Lu2O2S in P-3m1 was studied in r²SCAN+rVV10, where its shear modulus of elasticity equals 78 GPa and its modulus of elasticity equals 198 GPa.

Nb₃Mo₅ in P4/mmm was studied in r²SCAN, where its mass density equals 9.58 g/cm3, its decomposition energy (negative if stable) equals -2 meV per atom, its crystal binding energy relative to isolated atoms equals 6.06 eV/atom and its electronic DOS g(E_F) equals 0.45 per eV per atom.

Within r²SCAN, the monoclinic Rb₂MoO₄(201̄) surface is found to have a γ_surf of 0.2 J/m^2.

ordered Cd₀.₇₅Zn₀.₂₅Te in R3m was studied in r²SCAN+rVV10, where its mass density equals 5.71 g/cm3, its decomposition energy (negative if stable) equals 16 meV per atom and its crystal binding energy relative to isolated atoms equals 2.45 eV/atom.